compound, system, functional, remark, result
a free-standing (011) film of 8 cation layers cut from monoclinic (P21/c) HfO2, "at +1.5% biaxial strain, bare", one-shot HSE06 on r2SCAN+rVV10 orbitals and geometries, not checked against measurements; the k-mesh can miss a band edge, ionization energy averaged over both surfaces 7.03 eV; mean of the top- and bottom-surface EAs 1.62 eV; computed bandgap energy (counting any surface states) 5.4 eV
free-standing (010) slab of monoclinic (P21/c) Hf0.5Zr0.5O2 with 7 cation layers, "alternating Hf/Zr atomic layers, clean surfaces", r2SCAN+rVV10, not checked against measurements; the k-mesh can miss a band edge, ionization energy averaged over both surfaces 8.23 eV; mean of the top- and bottom-surface EAs 4.15 eV; computed bandgap energy (counting any surface states) 4.1 eV
"freestanding ZrO2 membrane with (011) faces and 4 cation layers, derived from the polar oIII polymorph (Pca2_1)", "polar c axis, F⁻ adsorption on the positive face and F-for-O substitution on the negative face, 1 of each per 38 Å² surface cell", one-shot HSE06 on r2SCAN+rVV10 orbitals and geometries, not checked against measurements; the k-mesh can miss a band edge, ionization energy I at the face with positive polarization charge 9.02 eV; IP (P⁻ surface) 7.22 eV; depth of the conduction band minimum below the vacuum level of the positive polar face 3.68 eV; P− surface electron affinity 1.89 eV; computed bandgap energy (counting any surface states) 5.3 eV
a free-standing (0001) film of 8 cation layers cut from layered hexagonal (P63/mmc) GaN, "indexed on a 3.3 × 3.3 × 4.7 Å cell, bare", r2SCAN+rVV10, not checked against measurements; the k-mesh can miss a band edge, ionization energy averaged over both surfaces 5.30 eV; mean of the top- and bottom-surface EAs 3.23 eV; computed bandgap energy (counting any surface states) 2.1 eV
"freestanding (111) film of cubic-phase CeO2 (fluorite, space group Fm-3m) with a thickness of 5 cation layers", "1 H2O(ads) per side per cell, cell area 51 Å²", r2SCAN+rVV10, not checked against measurements; sensitive to the arrangement of H; the k-mesh can miss a band edge, ionization energy averaged over both surfaces 6.66 eV; mean of the top- and bottom-surface EAs 4.53 eV; computed bandgap energy (counting any surface states) 2.1 eV
8-cation-layer unsupported (100) slab of anatase TiO2 (space group I41/amd), "double-sided adsorption, 10 H2O per side per (2×1) cell of 72 Å²", one-shot HSE06 on r2SCAN+rVV10 orbitals and geometries, this method missed its lab check; some molecules are loosely bound and turn easily; sensitive to the arrangement of H; the k-mesh can miss a band edge, ionisation energy from the bulk band edge (mean of both faces) 7.08 eV
free-standing (100) film of 7 cation layers cut from body-centred tetragonal (P42/mnm) AlN, "Miller indices referred to a 5.3 × 5.3 × 3.1 Å cell, clean surface", one-shot HSE06 on r2SCAN+rVV10 orbitals and geometries, this method missed its lab check; the k-mesh can miss a band edge, ionisation energy from the bulk band edge (mean of both faces) 6.78 eV
a free-standing (001) film of 6 cation layers cut from rutile (P42/mnm) GeO2, bare, r2SCAN+rVV10, not checked against measurements; the k-mesh can miss a band edge, ionization energy averaged over both surfaces 7.35 eV; mean of the top- and bottom-surface EAs 6.02 eV; computed bandgap energy (counting any surface states) 1.3 eV
substrate-free alpha-Ga2O3 film (R-3c corundum) with (01-12) orientation and 14 layers of cations, "Miller indices referred to a 5.0 × 5.0 × 13.4 Å cell, clean surface", r2SCAN+rVV10, not checked against measurements; the k-mesh can miss a band edge, ionization energy averaged over both surfaces 6.98 eV; mean of the top- and bottom-surface EAs 3.98 eV; computed bandgap energy (counting any surface states) 3.0 eV
"freestanding HfO2 membrane with (100) faces and 6 cation layers, derived from the polar oIII polymorph (Pca2_1)", "polar axis c, 1×2 cell, bare, doped with 2 Y for Hf and 1 O vacancy per 51 Å² cell, dopants in the middle layers", r2SCAN+rVV10, not checked against measurements; the doped film is only metastable; the k-mesh can miss a band edge, ionisation potential referenced to the higher of the two faces' vacuum levels 7.67 eV; ionisation energy I measured to the lower of the slab's two vacuum levels 7.24 eV; χ (face with higher E_vac) 3.83 eV; electron affinity of the surface with the lower vacuum level 3.40 eV; computed bandgap energy (counting any surface states) 3.8 eV
"freestanding (0001)-oriented film of wurtzite ZnO (P63mc, 4 cation layers thick)", "2×2 cell, with 1 × (O²⁻ added on the positive face and O²⁻ taken off on the negative face) per 36 Å² cell", HSE06 on r2SCAN+rVV10 geometries, not checked against measurements; the k-mesh can miss a band edge, ionization energy I at the face with positive polarization charge 6.68 eV; IP (P⁻ surface) 6.63 eV; depth of the conduction band minimum below the vacuum level of the positive polar face 5.25 eV; P− surface electron affinity 5.20 eV; computed bandgap energy (counting any surface states) 1.4 eV
"freestanding HfO2 membrane with (001) faces and 6 cation layers, derived from the polar oIII polymorph (Pca2_1)", "polar axis c, 1×2 cell, with 2 × (OH⁻ added on the positive face and H⁺ added on the negative face), doped with 1 La for Hf and 1 F for O per 52 Å² cell, dopants in the middle layers", one-shot HSE06 on r2SCAN+rVV10 orbitals and geometries, not checked against measurements; sensitive to the arrangement of H; the k-mesh can miss a band edge, ionization energy I at the face with positive polarization charge 7.68 eV; IP (P⁻ surface) 7.72 eV; depth of the conduction band minimum below the vacuum level of the positive polar face 2.17 eV; P− surface electron affinity 2.21 eV; computed bandgap energy (counting any surface states) 5.5 eV